La6RhAu3 (P21/c) by DFT (r2SCAN) -> states at the Fermi level per eV per atom of its element (La 5d) 1.13, states at the Fermi level per eV per atom of its element (La 4f) 0.11, states at the Fermi level per eV per atom of its element (Rh 4d) 0.14, states at the Fermi level per eV per atom of its element (Au 5d) 0.062
C7H15BF3N3O3S (P-1) by r²SCAN+rVV10 -> electrons per atom (filled shells, O 2p) 4.8, band centre from the valence band top (filled shells, O 2p) -2.56 eV, electrons per atom (filled shells, N 2p) 3.4, band centre from the valence band top (filled shells, N 2p) -5.54 eV, electrons per atom (filled shells, S 3p) 1.4, band centre from the valence band top (filled shells, S 3p) -5.81 eV
TlMgSbS3 (P21/m) by hybrid DFT (HSE06) -> theoretical least direct gap 2.07 eV, theoretical band gap with spin-orbit coupling 1.94 eV, theoretical least direct gap with spin-orbit coupling 2.00 eV
HfZrMoNi (F-43m) by DFT (r2SCAN) -> nearest neighbours (Hf–Mo) 2.81 Å, nearest neighbours (Zr–Ni) 2.81 Å
AgHg2InBr4 (P1) by r²SCAN+rVV10 -> nearest neighbours (In–Br) 2.49 Å, nearest neighbours (Ag–Hg) 2.75 Å
CsRbCdPb (P21/m) by DFT (r2SCAN) -> distance to the next valence band 0.18 eV
Li2W2O7 (lithium ditungstate) (P-1) by DFT (r2SCAN) -> energy above hull 0.0 meV/atom, cohesive energy 5.93 eV/atom, density 6.03 g/cm³, formation energy with spin-orbit coupling -2.375 eV/atom
Ba2CaIn3Sn4 (P-4m2) by DFT (r2SCAN) -> nearest neighbours (In–Sn) 2.92 Å, nearest neighbours (Ca–Sn) 3.14 Å, nearest neighbours (Ba–In) 3.81 Å